Calculated properties

* unsaturated three-coordinated C with three C back-bonds close to the interface of SiO2 on diamond(111), 0.7 Å into the diamond from interface 2, total charge 0, reaction: C• + H2 → C-H + H: RPBE (remark: one path at one site in one model; not checked against measurements) EIS relative to neutral DB + H2(g) 0.47 eV, ETS − E(DB⁰) − E(H2, gas) 0.93 eV, final-state energy relative to the isolated neutral dangling bond and gas-phase H2 0.57 eV, ΔE(∞), reactants and products each at infinite separation 0.29 eV
* threefold-coordinated Si with two C and one O neighbours near the SiO2/3C-SiC(001) interface, 0.8 Å into the 3C-SiC from interface 1, total charge 0, reaction: Si• + H2 → Si-H + H: HISS (remark: one path at one site in one model; may include a change elsewhere in the stack; the reactants have a lower arrangement; the same calculation in HSE06 missed its lab check) EIS relative to neutral DB + H2(g) 0.86 eV